DFT results

* Ta (No. 229), (100) biaxial tension, equal in-plane strains, zero out-of-plane normal stress: RPBE average in-plane true stress at 5% biaxial strain 5.86 GPa, average in-plane true stress at 6% biaxial strain 6.96 GPa, average in-plane true stress at 8% biaxial strain 10.3 GPa, average in-plane true stress at 10% biaxial strain 14.5 GPa, average in-plane true stress at 12% biaxial strain 18.2 GPa, average in-plane true stress at 14% biaxial strain 21.0 GPa
* amorphous indium zinc oxide with an atomic In:Zn ratio of 1:5, In atom (bonded to 5 O; 3.38 Å from the defect) at interstitial H (charge -1; as a hydroxyl; nearest metals Zn at 2.4 Å, Zn at 2.4 Å, Zn at 2.6 Å, Zn at 2.8 Å and Zn at 2.9 Å): r2SCAN (remark: such values missed their lab check, which had only other elements; a learned potential made the glass; it may ionize in a larger cell; metals trap two of the electrons, and in HSE06 such forms are almost never as stable as charge +1; includes a lasting rearrangement of the glass; the sign means little, as η is near 1) C_Q (e²qQ/h) of ¹¹⁵In 247 MHz, electric-field-gradient (EFG) asymmetry η 0.95
* clean (110) surface of tungsten, HfCl4 adsorbed on a full inhibitor layer of C6H6 (bound by C6H6 → C6H5* + ½ H2; 2.7 per nm²), 1.48 nm² supercell, gas pressure 10 Pa: transition-state theory on optB88-vdW//r2SCAN+rVV10 (remark: not checked against measurements; with estimated vibrations) log10(θ) at adsorption-desorption equilibrium for the intact molecule, 250 °C, reactions ignored -8.1
* CH<sub>3</sub>CH<sub>2</sub>CHCH<sub>2</sub>* → CH<sub>3</sub>CHCHCH<sub>2</sub>* + H* on Ru(10-15): rev-vdW-DF2 (remark: this method missed its lab check) activation energy (E<sub>a</sub>) relative to the adsorbed reactant state 0.17 eV, E<sub>a</sub>,app (from the gas-phase reactant) -1.82 eV
* HfO<sub>2</sub>:Ba (Pca2₁, 9.38% cation-site substitution, 4.69% of O sites vacant for charge balance), fully relaxed Hf<sub>29</sub>Ba<sub>3</sub>O<sub>61</sub> supercell, one special quasi-random structure: r2SCAN (remark: not checked against measurements; a more distorted form of the stress-free polar phase is lower) Hill-averaged bulk modulus 161 GPa, G<sub>VRH</sub> 87 GPa
* zinc-blende AlP (No. 216), Na<sub>i</sub> defect, growth conditions chosen to minimise the dopant's formation energy, Na chemical potential -0.32 eV referenced to the element: r2SCAN with HSE06 band edges + a hydrogenic model with r2SCAN's band mass (remark: a lower state may be missing; not checked against measurements) defect formation energy ΔH<sub>D</sub>,q (q = 0, E<sub>F</sub> = E<sub>V</sub>) 2.39 eV
* O vacancy occupied by two H in amorphous In-Ga oxide with In:Ga = 1:1, per-site values, averaged: HISS (remark: a learned potential made the glass; not checked against measurements) reaction energy per H for filling the vacancy from H<sub>2</sub> gas (negative = favorable), charge state 0 when empty and 0 when filled, Fermi level at the CBM -0.10 eV, reaction energy per H for filling the vacancy from H<sub>2</sub> gas (negative = favorable), charge state +2 when empty and 0 when filled, Fermi level at the CBM -0.42 eV
* YAl<sub>3</sub>N<sub>4</sub> (No. 8), Hf<sub>Y</sub> defect, alloy with ordered site occupancies: r2SCAN with HSE06 band edges (remark: a further charge may be stable; this method missed its lab check) most positive stable charge 1 e, lower limit of the stable charge states 0.00 e
* amorphous gallium zinc oxide with an atomic Ga:Zn ratio of 1:1, Ga atom (bonded to 4 O; 3.11 Å from the defect) at an O vacancy holding one H (charge +1; as H on metal; the missing O was bonded to 2 Ga and 1 Zn; nearest metals Zn at 1.9 Å, Ga at 2.1 Å, Ga at 2.2 Å, Ga at 3.2 Å and Zn at 3.2 Å): r2SCAN (remark: such values missed their lab check; a learned potential made the glass) ⁷¹Ga quadrupolar coupling constant C_Q 18.0 MHz, electric-field-gradient (EFG) asymmetry η 0.78
* Ge(111) surface covered with adsorbed hydrogen, reaction Ge2H6(g) + H* → GeH3* + GeH4(g) (exchange with a surface group; the molecule's Ge atom gives one of its own H atoms to the leaving group, and takes the surface's) at a surface Ge atom, 1.25 nm² supercell: ωB97M-V//r2SCAN+rVV10 with a CCSD(T) cluster correction (remark: not checked against measurements; the saddle covers only part of the step) activation barrier relative to the adsorbed state 1.66 eV, E<sub>TS</sub> relative to separated reactants 1.37 eV, E<sub>b</sub>,rev referenced to the adsorbed products 1.89 eV, overall reaction barrier, maximum energy rise from any state to a subsequent state, including product desorption 1.66 eV
* the gas-phase reaction Al(acac)3 + NH3 → Al(NH2)(acac)2 + Hacac, acac: acetylacetonato: transition-state theory on ωB97M-V (remark: not checked against measurements; the saddle lies below the separated products; the barrier from the reactants' complex may be much higher) log10 of the pseudo-first-order rate coefficient (s⁻¹) at 200 °C under 100 Pa of the co-reactant -12.2, log10 of the pseudo-first-order rate coefficient (s⁻¹) at 300 °C under 100 Pa of the co-reactant -9.6, log10 of the pseudo-first-order rate coefficient (s⁻¹) at 400 °C under 100 Pa of the co-reactant -7.8
* isolated neutral N–Ga atom pair, pair energy minus the sum of the isolated-atom energies, lowest state found: scalar-relativistic Hartree-Fock (remark: not checked against measurements) interatomic potential energy U(r) at r = 0.4 Å 864.1 eV, interatomic potential energy U(r) at r = 0.45 Å 605.7 eV, interatomic potential energy U(r) at r = 0.5 Å 433.4 eV, interatomic potential energy U(r) at r = 0.6 Å 236.4 eV, interatomic potential energy U(r) at r = 0.7 Å 138.4 eV, interatomic potential energy U(r) at r = 0.8 Å 84.87 eV